Calculated properties

| Formula | Space group | Functional | Highest Gamma-point phonon wavenumber of the calculated cell [cm⁻¹] | Excess enthalpy over a mechanical mixture of I41/amd LaVO4 and I41/amd YVO4 [meV per atom] |
|---|---|---|---|---|
| LaYV2O8 | I-4m2 | DFT (r2SCAN) | 907.1 | 17.71 |